First-principles data

At the an estimate of the branch point (r2SCAN) level, Ca6Sn2O (space group Fm-3m, #225) shows a branch-point energy EBP above the valence-band edge of 0.10 eV.

At the an estimate of the branch point (r2SCAN) level, TlInS2 (space group R-3m) shows a branch-point energy EBP above the valence-band edge of 0.33 eV.

At the an estimate of the branch point (r2SCAN+rVV10) level, HgGa4Sb4Te (space group R3m, #160) shows a branch-point energy EBP above the valence-band edge of -0.10 eV.

At the an estimate of the branch point (r2SCAN+rVV10) level, SrIn2P2 (space group P63/mmc, #194) shows a branch-point energy EBP above the valence-band edge of -0.29 eV.

According to an estimate of the branch point (r2SCAN), CaZnOS (space group P63mc, #186) has a branch-point energy EBP above the valence-band edge of 1.96 eV.

According to an estimate of the branch point (r2SCAN), cubic spinel ZnIn2O4 has a branch-point energy EBP above the valence-band edge of 2.93 eV.

At the an estimate of the branch point (r2SCAN) level, pyroxene-type BiGaO3 shows a branch-point energy EBP above the valence-band edge of 1.73 eV.

At the an estimate of the branch point (r2SCAN+rVV10) level, Sr4Bi2O (space group I4mm, #107) shows a branch-point energy EBP above the valence-band edge of 0.56 eV.

At the an estimate of the branch point (r2SCAN+rVV10) level, InAl2P3 (space group Imm2, #44) shows a branch-point energy EBP above the valence-band edge of 0.73 eV.

According to an estimate of the branch point (r2SCAN+rVV10), In7GaP8 (space group F-43m, #216) has a branch-point energy EBP above the valence-band edge of 0.51 eV.

According to an estimate of the branch point (r2SCAN+rVV10), InAl3P4 (space group P-43m, #215) has a branch-point energy EBP above the valence-band edge of 0.88 eV.

According to an estimate of the branch point (r2SCAN), TlIn5S6 (space group P21/m) has a branch-point energy EBP above the valence-band edge of 0.52 eV.